Calculated properties

[RPBE//r²SCAN+rVV10] initially bare Mo(110), after adsorbing 10.7 N per nm², reaction NH3(g) → N(surface) + 3/2 H2(g), 0.84 nm² cell (remark: r2SCAN+rVV10 missed its lab check; a rebuilt layer, which a real surface needn't reach): mean energy of reaction for building up this coverage from zero = -0.22 eV
[RPBE//r²SCAN+rVV10] rearranged fluorinated (10-10)-oriented wurtzite ZnO surface with F, after adsorption of 0.7 × 10¹⁴ HF molecules/cm², reaction HF(g) → HF(surface, split or whole), 1.34 nm² cell (remark: not checked against measurements; a rebuilt layer, which a real surface needn't reach): mean energy of reaction for building up this coverage from zero = -0.53 eV
[RPBE//r²SCAN+rVV10] silicon (100)-(2×1) with a single hydrogen on each dimer atom, after 3.4 H per nm² are replaced by bromine, reaction H(surface) + HBr(g) → Br(surface) + H2(g), 1.18 nm² cell (remark: r2SCAN+rVV10 missed its lab check on metals): mean energy of reaction for building up this coverage from zero = -0.68 eV, mean reaction energy between 1.7 nm⁻² and this coverage = -0.67 eV
[rev-vdW-DF2//r²SCAN+rVV10] Rh(111) surface carrying 16.1 adsorbed hydrogen atoms per nm², with no termination before adsorption, reaction H(g) → H(surface), 0.75 nm² cell (remark: r2SCAN+rVV10 missed its lab check; r2SCAN+rVV10's magnetism here may be an artefact): mean energy of reaction for building up this coverage from zero = -2.91 eV
[rev-vdW-DF2//r²SCAN+rVV10] initially bare bixbyite In2O3(111), after replacing 6.8 O per nm² by S, reaction O(surface) + H2S(g) → S(surface) + H2O(g), 1.78 nm² cell (remark: not checked against measurements): mean energy of reaction for building up this coverage from zero = -0.81 eV, mean reaction energy between 5.1 nm⁻² and this coverage = -0.32 eV
[rev-vdW-DF2//r²SCAN+rVV10] initially pristine α-Al2O3(0001) after substitution of 2 F for each of 2.9 O atoms per nm², reaction O(surface) + 2 HF(g) → 2 F(surface) + H2O(g), 1.37 nm² cell (remark: not checked against measurements): mean energy of reaction for building up this coverage from zero = -2.74 eV, mean reaction energy between 0.7 nm⁻² and this coverage = -2.83 eV
[rev-vdW-DF2//r²SCAN+rVV10] Ru(0001) surface carrying 11.9 adsorbed nitrogen atoms per nm², with no termination before adsorption, reaction NH3(g) → N(surface) + 3/2 H2(g), 0.76 nm² cell (remark: r2SCAN+rVV10 missed its lab check; a rebuilt layer, which a real surface needn't reach): mean energy of reaction for building up this coverage from zero = 0.55 eV
[HSE06//r²SCAN+rVV10] AlN(10-10) surface carrying 4.3 adsorbed fluorine atoms per nm², with no adsorbates beforehand, reaction HF(g) → F(surface) + 1/2 H2(g), 0.93 nm² cell (remark: not checked against measurements; a rebuilt layer, which a real surface needn't reach): mean energy of reaction for building up this coverage from zero = -1.21 eV
[RPBE//r²SCAN+rVV10] Cu(111) surface carrying 13.7 adsorbed bromine atoms per nm², with no termination before adsorption, reaction HBr(g) → Br(surface) + 1/2 H2(g), 0.66 nm² cell (remark: r2SCAN+rVV10 missed its lab check; a rebuilt layer, which a real surface needn't reach): mean energy of reaction for building up this coverage from zero = -0.33 eV
[r²SCAN+rVV10] initially bare cubic TaN(100), after replacing 1.3 N per nm² by O, reaction N(surface) + H2O(g) + 1/2 H2(g) → O(surface) + NH3(g), 0.77 nm² cell (remark: not checked against measurements; a rebuilt layer, which a real surface needn't reach; r2SCAN+rVV10's magnetism here may be an artefact; the starting surface has a lower form): mean energy of reaction for building up this coverage from zero = -1.33 eV
[RPBE//r²SCAN+rVV10] surface obtained from bare rutile TiO2(110) by removing 2.6 O per nm² and incorporating 2 F for every O lost, reaction O(surface) + 2 HF(g) → 2 F(surface) + H2O(g), 1.15 nm² cell (remark: not checked against measurements; sensitive to the slab's thickness): mean energy of reaction for building up this coverage from zero = -1.28 eV, mean reaction energy between 1.7 nm⁻² and this coverage = -0.96 eV
[rev-vdW-DF2//r²SCAN+rVV10] Al(100) surface carrying 18.9 adsorbed oxygen atoms per nm², with no termination before adsorption, reaction 1/2 O2(g) → O(surface), 1.27 nm² cell (remark: r2SCAN+rVV10 missed its lab check; a rebuilt layer, which a real surface needn't reach): mean energy of reaction for building up this coverage from zero = -4.97 eV, mean reaction energy between 12.6 nm⁻² and this coverage = -5.10 eV
[rev-vdW-DF2//r²SCAN+rVV10] hydroxylated β-Ga2O3(010) (initially 5.8 terminal and 5.8 bridging OH/nm²) with 2.9 OH/nm² replaced by Br, reaction OH(surface) + HBr(g) → Br(surface) + H2O(g), 1.37 nm² cell (remark: not checked against measurements): mean energy of reaction for building up this coverage from zero = -0.63 eV, mean reaction energy between 0.7 nm⁻² and this coverage = -0.63 eV
[r²SCAN+rVV10] initially clean monoclinic ZrO2(-111) with 1.5 × 10¹⁴ O atoms per cm² replaced, each by 2 Br atoms, reaction O(surface) + 2 HBr(g) → 2 Br(surface) + H2O(g), 1.33 nm² cell (remark: not checked against measurements): mean energy of reaction for building up this coverage from zero = -2.41 eV, mean reaction energy between 0.8 nm⁻² and this coverage = -2.28 eV
[RPBE//r²SCAN+rVV10] InP(110) surface carrying 10.9 adsorbed hydrogen atoms per nm², with no adsorbates beforehand, reaction 1/2 H2(g) → H(surface), 1.47 nm² cell (remark: r2SCAN+rVV10 missed its lab check on metals; a rebuilt layer, which a real surface needn't reach): mean energy of reaction for building up this coverage from zero = 0.03 eV, mean reaction energy between 8.2 nm⁻² and this coverage = 0.37 eV
[HSE06//r²SCAN+rVV10] H/Si0.5Ge0.5(100)-(2×1) (one H per dimer atom) + 13.1 O(ads) per nm², reaction O(g) → O(surface), 1.23 nm² cell (remark: r2SCAN+rVV10 missed its lab check on metals; a rebuilt layer, which a real surface needn't reach; one random arrangement of the alloy): mean energy of reaction for building up this coverage from zero = -6.41 eV